Calculated properties

aluminum nitride, vanadium dopant on an Al site, charge state -1, total spin 3/2, approximate point group C1 by HSE06 hybrid DFT -> total net spin on aluminum atoms 0.18 electrons, total net spin on nitrogen atoms 0.26 electrons, total net spin on vanadium atoms 2.56 electrons